- AlGaO₃ [No. 8], +0.8% isotropic strain within the (001) plane: GGA-PBE effective mass of electrons 0.30 mₑ
- Cd₂MgS₄Sn [No. 25]: GGA-PBE effective mass of electrons 0.39 mₑ
- KLiO₆Ta₂ [No. 65]: GGA-PBE effective mass of electrons 0.41 mₑ
- O₄SiSn [No. 166], at 2 GPa: r2SCAN+rVV10 effective mass of electrons 0.58 mₑ